| Compound | System | Method | Remark | Result |
|---|---|---|---|---|
| otherwise saturated H/Si(001)-(2×1) surface | reaction SiH2Br2(g) → SiH2Br* + Br* (dissociative adsorption) at the two atoms of one dimer (bare Si and bare Si), slab area 2.36 nm² per cell | HSE06-D3(BJ)//r2SCAN+rVV10 | not checked against measurements | E_ads before reaction (negative = bound) -0.67 eV; ΔE from reactants at infinite separation to product -2.81 eV |
| α-cristobalite SiO₂ cut along the (101) plane and hydroxylated to 4.9 Q³ Si–OH groups per nm² | etch step (*NH)(*O)2SiF + HF(g) → (*NH)(*O)SiF2 + *OH (HF breaking the Si-O back bond; NH in place of one of the site's O neighbours), supercell cross-section 1.63 nm² | r2SCAN+rVV10 | not checked against measurements | E_ads of the reactant (negative if bound) -0.69 eV; energy of the product state with respect to the non-interacting reactants 0.32 eV; ΔE_rxn (separated reactants → product, best site found) -0.42 eV |
| otherwise H-passivated Si(110) surface | reaction BH3(g) → BH2* + H* (dissociative adsorption) at two bonded surface atoms (bare Ge and bare Ge), periodic surface cell, 1.25 nm² | HSE06-D3(BJ)//r2SCAN+rVV10 with a CCSD(T) cluster correction | not checked against measurements | reactant adsorption energy (negative if bound) -1.15 eV; overall reaction energy, from the separated reactants to the product -1.52 eV |
| pristine Pd(111) surface | etch step CH3Cl(g) → CH3 (on 1 Pd) + Cl (on 3 Pd) (CH3Cl breaking its C-Cl bond), 1.05 nm^2 surface supercell | RPBE//r2SCAN+rVV10 | not checked against measurements; its electronic state is in doubt | reactant adsorption energy before reaction (negative means binding) 0.15 eV; reaction energy ΔEr from the isolated reactants to the product -0.29 eV |
| H-covered 4H-SiC(0001̄) | reaction H(g) + H* → H2(g) (abstraction by a radical) at a surface C atom, periodic surface cell, 0.98 nm² | RPBE//r2SCAN+rVV10 | not checked against measurements | reactant adsorption energy (negative if bound) 0.08 eV; energy of reaction between isolated reactants and isolated products -0.33 eV; product-complex energy relative to the separated reactants (products adsorbed, not yet desorbed) -0.31 eV; energy cost of desorbing the gaseous product from the surface -0.02 eV |
| fluorinated monoclinic HfO2(001), with 7.6 bridging F per nm² | etch step HBr(g) → Br (on 1 Hf) + H (on 1 O) (HBr splitting its H-Br bond, starting over Hf and O), 1.06 nm² cell | r2SCAN+rVV10 | not checked against measurements; the surface is metastable, as it has a lower form | reactant adsorption energy before reaction (negative means binding) -0.60 eV; reaction energy ΔEr from the isolated reactants to the product -1.44 eV |